Simulation summary

K2Zn(H2P2O7)2·2H2O (space group P-1) was studied in r²SCAN, where its field gradient Vzz (K) equals -1.84 ×10²¹ V/m², its field gradient's asymmetry (K) equals 0.36, its quadrupole coupling size (K) equals 2.68 MHz, its highest NQR line (K) equals 1.37 MHz, its field gradient Vzz (Zn) equals -0.65 ×10²¹ V/m² and its field gradient's asymmetry (Zn) equals 0.72.
In experiments on MnFeSiO4 (Pnma), the refractive index is 1.84 (olivine, at 589 nm, middle principal value). Within r²SCAN+U shifted to the HSE06 gap, olivine MnFeSiO4 is found to have a refractive index at long wavelengths of 1.82, an electronic permittivity of 3.31, a refractive index at 589 nm of 1.85, a birefringence at long wavelengths of 0.032, a birefringence at 589 nm of 0.033 and a Abbe number of 38.
Ga4SiSe7 (space group Pc, No. 7) was studied in r²SCAN+rVV10 shifted to the HSE06 gap, where its refractive index at long wavelengths equals 2.63, its electronic permittivity equals 6.89, its refractive index at 589 nm equals 2.86, its birefringence at long wavelengths equals 0.101, its birefringence at 589 nm equals 0.147 and its onset of direct absorption at 1 per μm equals 2.60 eV.
Within r²SCAN, PdAgZn14 (space group P4/mmm) is found to have a permittivity at 633 nm (ε1) of -28 and a permittivity at 633 nm (ε2) of 21.
LaCeH2I4 (space group P-6m2, No. 187) was studied in r²SCAN+rVV10, where its energy of formation equals -1.46 eV/atom.
Within HSE06, GaWMoO6 (space group Pc, No. 7) is found to have a sizes of the largest moments within atomic spheres (Mo) of 1.07 μB and a sizes of the largest moments within atomic spheres (W) of 0.43 μB.
Within r²SCAN, stibiopalladinite (Pd5Sb2) is found to have a calculated band gap of 0.00 eV.
Within r²SCAN+rVV10, C12H9EuN2O8 (space group Cc, No. 9) is found to have a nearest neighbours (H–O) of 0.98 Å, a nearest neighbours (H–C) of 1.08 Å, a nearest neighbours (C–O) of 1.25 Å, a nearest neighbours (N–C) of 1.33 Å and a nearest neighbours (Eu–O) of 2.35 Å.
MnV2O4 (space group P2_1/c, No. 14) was studied in HSE06, where its calculated least direct gap equals 2.71 eV.
Within r²SCAN+rVV10, La2ZnTe (space group Cmcm, No. 63) is found to have a states at Fermi level with spin-orbit coupling of 0.65 per eV per atom.
Within r²SCAN, Hf3Pd3Al2 (space group P6_3/mcm, No. 193) is found to have a states at Fermi level with spin-orbit coupling of 0.51 per eV per atom.
Within r²SCAN+U, Ca15NiIr4O24 (space group P2) is found to have a volume of 12.6 Å³/atom.
V7S12 (space group C2/m, No. 12) was studied in r²SCAN+rVV10, where its mean Bader charge (V) equals 1.46 e and its mean Bader charge (S) equals -0.85 e.
CaYIr (space group F-43m) was studied in r²SCAN, where its mean Bader charge (Ca) equals 1.22 e, its mean Bader charge (Y) equals 1.51 e and its mean Bader charge (Ir) equals -2.73 e.
Within r²SCAN, Sc2ZnSi2 (space group P4/mbm, No. 127) is found to have a nearest neighbours (Si–Si) of 2.32 Å, a nearest neighbours (Zn–Si) of 2.58 Å and a nearest neighbours (Sc–Si) of 2.73 Å.
Within r²SCAN+rVV10, La3CoBi (space group Pm-3m, No. 221) is found to have an electrons per atom (filled shells, Bi 6s) of 1.7, a band centre from the Fermi level (filled shells, Bi 6s) of -10.95 eV, an electrons per atom (filled shells, Bi 6p) of 3.7 and a band centre from the Fermi level (filled shells, Bi 6p) of -2.57 eV.